Q: What does HSE06 hybrid DFT give for La,Ce-codoped polar orthorhombic (Pca2_1) ZrO<sub>2</sub> with La on 6.25% and Ce on 3.12% of the cation sites and compensating vacancies on 1.56% of the O sites (fully relaxed, one Zr<sub>29</sub>La<sub>2</sub>CeO<sub>63</sub> special quasirandom structure (SQS), single-domain, x_1 along the long axis and x_3 along P, with P referenced to fluorite) (remark: not checked against measurements)?
A: The elastic constant C11 is 307 GPa, the elastic constant C22 is 369 GPa, the elastic constant C33 is 373 GPa, the elastic constant C23 is 127 GPa, the elastic constant C13 is 97 GPa and the elastic constant C12 is 120 GPa.

Q: What does CCSD(T)//ωB97X-D3(BJ) give for the gas-phase dissociative ionization e⁻ + AlCl2(NEtMe) → AlCl2 + NEtMe⁺ (rearranged) + 2 e⁻ (remark: not checked against measurements)?
A: The thermochemical threshold energy at 0 K is 9.28 eV.

Task: estimate the r²SCAN-D4//ωB97X-D3(BJ) result for the gas-phase abstraction MoHCp(CO)3 + H → MoCp(CO)3 + H2 (remark: the same calculation in ωB97M-V missed its lab check on transition metals' reaction enthalpies).
Answer: reaction enthalpy at 298 K -147.8 kJ/mol

Q: What does r²SCAN + spin-orbit coupling + Boltzmann transport with a constant mean free path give for hexagonal Sc<sub>5</sub>Sn<sub>3</sub> (space group P6<sub>3</sub>/mcm) (relaxed using the r2SCAN functional) (remark: the same calculation in r2SCAN missed its lab check)?
A: The apparent carrier density from the size of the mean Hall coefficient at 295 K is 1.12 ×10²² cm⁻³ and the Hall mobility at 295 K per nm of mean free path is 1.50 cm²/(V s).

Task: estimate the B2GP-PLYP-D3(BJ)//ωB97X-D3(BJ) result for the gas-phase ion-pair formation e⁻ + HfOBr → HfO⁺ + Br⁻ + e⁻ (remark: not checked against measurements).
Answer: thermochemical threshold energy at 0 K 8.19 eV

Task: estimate the r²SCAN+rVV10 result for Cl-substituted β-Si<sub>3</sub>N<sub>4</sub>(10-10) (2.3 N nm⁻² removed from the bare surface, 3 Cl added per N removed) (1.32 nm² supercell) (remark: a rebuilt layer, which a real surface needn't reach).
Answer: mean Bader charge (added Cl bonded to 1 Si) -0.78 e and mean Cl-Si bond length (added Cl bonded to 1 Si) 2.035 Å

Q: What does r²SCAN with semicore states give for an O atom (bonded to 1 In and 3 Ga at 1.90 to 2.36 Å) in amorphous In-Ga-Zn oxide (In:Ga:Zn = 4:2:3) (defect-free, quenched sample 3) (remark: such values missed their lab check; a learned potential made the glass)?
A: The quadrupole coupling C_Q of ¹⁷O is -2.39 MHz.

Q: What does CCSD(T)//ωB97X-D3(BJ) give for the dissociative attachment process e + SnHF → F + SnH⁻ in the gas phase (remark: not checked against measurements)?
A: The thermochemical threshold energy at 0 K is 3.77 eV.

Q: What does PBE0-D3(BJ)//ωB97X-D3(BJ) give for the gas-phase dissociative electron attachment e⁻ + GaH2(OEt) → GaH2 + OEt⁻ (remark: not checked against measurements)?
A: The thermochemical threshold energy at 0 K is 2.32 eV.

Q: What does transition-state theory on optB88-vdW//r²SCAN+rVV10 give for the reaction O-H* + SiMe3(NMe2) → O-SiMe3* + HNMe2 (SiMe3(NMe2) = (dimethylamino)trimethylsilane) on methylated amorphous SiO<sub>2</sub> with 2.8 × 10¹⁴ Si-CH<sub>3</sub>/cm² and 1.4 × 10¹⁴ OH/cm² (SiOCH model) (lateral cell area 1.45 nm², under 10 Pa of gas) (remark: r2SCAN+rVV10 missed its lab check on sticking probabilities; one patch of a glass that a learned potential made; the slab may have a lower form)?
A: The Arrhenius activation energy of the reaction from the adsorbed state (250 °C) is 0.55 eV, the log10 of the rate constant of the reaction from the adsorbed state in s⁻¹ (250 °C) is 6.6, the log10 of the reverse rate constant in s⁻¹ (250 °C) is -0.5 and the log10 of the reaction probability per collision (250 °C) is -3.1.

Q: What does RPBE ΔSCF on r²SCAN+rVV10 geometries give for a C atom (bonded to 3 C and Zr; one of 2 alike) of gaseous methoxo(methyl)bis(methylcyclopentadienyl)zirconium (Zr(MeCp)2Me(OMe)) (isolated molecule) (remark: its lab check passed, but lacked some of these elements)?
A: The core-level C 1s binding energy (from the vacuum level, calibrated to one measured line) is 289.83 eV and the core-level C 1s binding-energy shift (relative to C bonded to 4 H in gaseous CH4) is -1.01 eV.

Q: What does r2SCAN meta-GGA give for Zn in an interstitial position (Zn<sub>i</sub>) in monoclinic Al<sub>7</sub>BN<sub>8</sub> (space group Cm) (ordered phase of the alloy)?
A: The Bader charge of the Zn atom (defect charge +2) is 1.09 e and the Bader charge of the Zn atom (defect charge 0) is 0.70 e.

Task: estimate the transition-state theory with Eckart tunneling on PW6B95-D3(BJ)//ωB97X-D3(BJ) result for the gas-phase reaction WF6 + cyclo[OSiH2OSiH2OSiH2OSiH2] → W(OSiH2OSiH2OSiH2OSiH2F)F5 (second reactant: a molecular model of a siloxane ring of four Si; surface modeled: silica) (remark: not checked against measurements; part of the path wasn't followed, so the barrier may be higher).
Answer: log10 of the rate constant in cm³ molecule⁻¹ s⁻¹ (100 °C, high-pressure limit) -25.4, log10 of the rate constant in cm³ molecule⁻¹ s⁻¹ (200 °C, high-pressure limit) -23.4, log10 of the rate constant in cm³ molecule⁻¹ s⁻¹ (300 °C, high-pressure limit) -22.0 and log10 of the rate constant in cm³ molecule⁻¹ s⁻¹ (400 °C, high-pressure limit) -21.0

Q: What does r²SCAN+rVV10//rev-vdW-DF2 give for AlCl₂I* → AlClI* + Cl* on Al/Ir-terminated IrAl(110) (remark: this method puts whole depositions too far uphill)?
A: The reaction energy (each species adsorbed separately) is 0.38 eV.

Task: estimate the rev-vdW-DF2 result for the elementary step TiF* + H* → Ti* + HF* on Al<sub>3</sub>Ti(110) with Al termination (remark: this method puts whole depositions too far uphill).
Answer: reaction energy (each species adsorbed separately) 2.24 eV

Task: estimate the r²SCAN+rVV10 result for the reaction N-H* + butanal → N-(butanal·H)* on AlN(0001), with NH2 on three in four of the top Al atoms and NH3 on the rest (1.00 nm² cell) (remark: this method missed its lab check on barriers; a lower, reacted state exists; the polar slab has an unscreened field).
Answer: activation barrier (from the adsorbed state) 0.65 eV